Computed values

Crystal; Symmetry; Method; Formation energy from the elements [eV/atom]; lab value
Ti4SSe6Te; Pm; PBE+D3(BJ); -0.97; -
boron nitride; P-6m2; LDA; -1.76; BN (phase not stated): formation enthalpy -254.4 kJ/mol (298 K)
ordered Cd0.5Hg0.5Te; P3m1; LDA; -0.25; -
TiTaNb5N7; I4mm; PBE; -1.11; -
YSc2B2N5; Immm; SevenNet-0 (machine-learned potential); -0.54; -
LuYTa2O8; C2; r²SCAN; -3.54; -
MgZnO2; I41/amd; PBE+D3(BJ); -2.11; -
InAlO3; R32; PBEsol; -2.30; -